First-principles data

Crystal, Symmetry, Method, Remark, Result, experimental value
Al2VO4, No. 5, HSE06, the magnetic order is undecided, magnetic moment 0.00 μB per atom, -
niobium monoarsenide (NbAs), No. 187, r2SCAN+rVV10, -, density ρ 7.98 g cm⁻³; cohesive energy Ec 5.73 eV/atom; DOS at EF 0.174 per eV per atom, "NbAs (tetragonal, I41md): density = 7.93 g/cm³"
Mo9Ge, No. 11, r²SCAN, -, atomic volume 15.5 Å³ per atom, -
MgGa2TiO6, P63mc, r²SCAN, -, density ρ 4.85 g cm⁻³; decomposition energy ΔEd (compound minus competing phases) -3 meV per atom; cohesive energy Ec 5.59 eV/atom, -